Calculated properties

## KSnAs in P63mc, (10-10) surface, 3.6 Å film
PBEsol results
surface energy γ: 0.44 J m⁻²

## monoclinic CaC2-II, (0 1 0) surface plane, thickness t = 4.1 Å
LDA results
remark: doubtful: it includes the strain energy of another functional's geometry
surface energy γ: 0.99 J m⁻²

## orthorhombic NiSi in #59, (0 0 1) surface plane, thickness t = 4.7 Å
PET-OMAD-S (machine-learned potential) results
surface energy γ: 1.83 J m⁻²

## hexagonal Mg3Au in #194, (0001) surface plane, thickness t = 8.6 Å
PBE results
surface energy γ: 0.83 J m⁻²

## MgPb in C2/m, (100) surface, 5.5 Å film
PBEsol results
surface energy γ: 0.46 J m⁻²

## rhombohedral BaSrO2 in #166, (11-20) surface plane, thickness t = 3.8 Å
r2SCAN results
surface energy γ: 0.73 J m⁻²

## MoGeSi in I4mm, (110) surface, 11.6 Å film
PBEsol results
remark: doubtful: it includes the strain energy of another functional's geometry
surface energy γ: 2.24 J m⁻²

## orthorhombic RuTeSe in #31, (0 1 0) surface plane, thickness t = 18.5 Å
PBEsol results
surface energy γ: 1.23 J m⁻²

## orthorhombic BaSbBr in #43, (0 1 0) surface plane, thickness t = 12.8 Å
PW91 results
surface energy γ: 0.29 J m⁻²

## Ca3In2As4 in Pnnm, (001) surface, 4.3 Å film
PBEsol results
surface energy γ: 0.77 J m⁻²

## half-Heusler MnCoSb in #216, (1 1 0) surface plane, thickness t = 4.1 Å
PBE results
surface energy γ: 1.31 J m⁻²

## B33 ZrNi, (0 0 1) surface plane, thickness t = 8.0 Å
PBE results
surface energy γ: 1.86 J m⁻²

## orthorhombic PbHfS3 in #62, (0 1 0) surface plane, thickness t = 7.6 Å
SevenNet-0 (machine-learned potential) results
surface energy γ: 0.45 J m⁻²

## rhombohedral NaSnS2 in #166, (11-20) surface plane, thickness t = 3.8 Å
SevenNet-l3i5 (machine-learned potential) results
surface energy γ: 0.17 J m⁻²

## Ti2MoSi6 in C222, (001) surface, 6.5 Å film
PET-OMat-S (machine-learned potential) results
surface energy γ: 1.73 J m⁻²

## D022 VNi3 in I4/mmm, (100) surface, 5.2 Å film
PBEsol results
surface energy γ: 3.06 J m⁻²

## orthorhombic WNbO4 in #65, (0 1 0) surface plane, thickness t = 10.6 Å
PBEsol results
surface energy γ: 1.34 J m⁻²

## trigonal MoNbAs2 in #164, (10-10) surface plane, thickness t = 14.4 Å
RPBE results
remark: doubtful: it includes the strain energy of another functional's geometry
surface energy γ: 1.18 J m⁻²

## tetragonal LaPtGe in #109, (1 1 0) surface plane, thickness t = 6.1 Å
PET-OMat-S (machine-learned potential) results
surface energy γ: 0.93 J m⁻²

## monoclinic Zn2Al5 in #12, (1 0 0) surface plane, thickness t = 9.4 Å
PBEsol results
remark: doubtful: it includes the strain energy of another functional's geometry
surface energy γ: 0.99 J m⁻²

## rhombohedral PbCdTe2 in #166, (11-20) surface plane, thickness t = 6.7 Å
RPBE results
remark: doubtful: it includes the strain energy of another functional's geometry
surface energy γ: 0.31 J m⁻²

## fcc Au, (1 1 0) surface plane, thickness t = 4.3 Å
PBEsol+D3(BJ) results
remark: doubtful: it includes the strain energy of another functional's geometry
surface energy γ: 2.00 J m⁻²
experimental value: Au (Fm-3m): mean surface energy = 1.41 J/m² (near melting point)

## tetragonal TaMoN in #129, (1 0 0) surface plane, thickness t = 7.7 Å
PBEsol results
surface energy γ: 3.48 J m⁻²

## rock salt TiN, (1 1 0) surface plane, thickness t = 7.5 Å
rVV10 results
remark: doubtful: it includes the strain energy of another functional's geometry
surface energy γ: 3.00 J m⁻²